First-principles data

We ran hybrid DFT (HSE06) on the complex formed by a vacancy on the gallium sublattice and oxygen substituting for nitrogen (V_Ga–O_N) in hexagonal GaN (charge +1, spin 3/2, about Cs symmetry, nucleus: Ga with 4 N at 1.93 to 1.94 Å, 1.93 Å from the atom with the most spin, mean of 2 alike, the lower in isotropic coupling's size of 2 such) (remark: a state with opposed spins is lower; the ground state is unsure; the isotropic part lacks core polarization) and found that its principal ⁶⁹Ga hyperfine value (smallest in size) is -34.8 MHz, its principal ⁶⁹Ga hyperfine value (middle in size) is -35.1 MHz and its principal ⁶⁹Ga hyperfine value (largest in size) is -36.0 MHz. We ran hybrid DFT (HSE06) on sodium substituting for gallium (Na_Ga) in beta-Ga2O3 (C2/m) (charge -1, spin 1/2, on the Ga site with 6 O at a mean 2.00 Å, about C1 symmetry, nucleus: Ga with 4 O at 1.81 to 1.90 Å, 1.9 Å from the atom with the most spin) (remark: the isotropic part lacks core polarization) and found that its principal ⁶⁹Ga hyperfine value (smallest in size) is -76.7 MHz, its principal ⁶⁹Ga hyperfine value (middle in size) is -80.2 MHz and its principal ⁶⁹Ga hyperfine value (largest in size) is -84.0 MHz. We ran hybrid DFT (HSE06) on Si on Ga's site next to interstitial F in InGaZnO4 (P2/m) (Ga and Zn ordered in rows, charge +1, spin 1/2, about C1 symmetry, nucleus: Ga with 4 O at 1.82 to 1.86 Å, 1.82 Å from the atom with the most spin) (remark: a lower, rearranged state exists; the isotropic part lacks core polarization) and found that its principal ⁶⁹Ga hyperfine value (smallest in size) is -77.5 MHz, its principal ⁶⁹Ga hyperfine value (middle in size) is -79.0 MHz and its principal ⁶⁹Ga hyperfine value (largest in size) is -80.5 MHz.